First-principles data

O-site vacancy in the amorphous phase of InGaZnO4 (sample #2 (168 atoms), Fermi level at the CBM, relative to ½O2) was studied in HISS (remark: a learned potential made the glass; not checked against measurements), where its formation energy at the most stable site in charge state +2 equals 3.37 eV and its formation energy at the most stable site in charge state 0 equals 3.19 eV.